Calculated properties

nitrogen outdiffusion at the tungsten (110) surface (least tightly bound of 6 adsorbed N per cell (10.5 per nm²), returning to its most stable surface site from its most stable site up to 2.15 Å below, with the others kept on the surface) was studied in rev-vdW-DF2 + harmonic transition-state theory (remark: not checked against measurements; the saddle leads to a state with another adatom moved), where its log10 of the rate constant in s⁻¹ (200 °C) equals -0.2, its log10 of the rate constant in s⁻¹ (300 °C) equals 2.1 and its log10 of the rate constant in s⁻¹ (400 °C) equals 3.7.

Within rev-vdW-DF2 + harmonic transition-state theory, N out-diffusion at Al-terminated Al3Ta(110) (1.4 N atoms/nm², from the lowest-energy site at a depth of 2.15–5 Å to the lowest-energy site within 2.15 Å below the surface) (remark: not checked against measurements) is found to have a log10 of the rate constant in s⁻¹ (200 °C) of 1.6, a log10 of the rate constant in s⁻¹ (300 °C) of 3.6 and a log10 of the rate constant in s⁻¹ (400 °C) of 5.0.